[rVV10] CaGeCl4 (space group C2/m, #12): K_0 = 21 GPa
[PBEsol] CaPdRuSiGe (space group C222_1, #20): K_0 = 121 GPa
[PET-OMat-S (machine-learned potential)] Fe2GaGe (space group Fm-3m, #225): K_0 = 175 GPa
[MACE-MPA-0 (machine-learned potential)] BaSrIrNiO6 (space group F-43m, #216): K_0 = 129 GPa
[PET-OMAD-S (machine-learned potential)] CrB-type SrSi: K_0 = 43 GPa
[PBEsol] Hg3PbS4 (space group P-43m, #215): K_0 = 53 GPa
[rVV10] In2Ga2TeSe5 (space group Cm): K_0 = 33 GPa
[PBEsol] MgHgSeTe (space group R3m, #160): K_0 = 42 GPa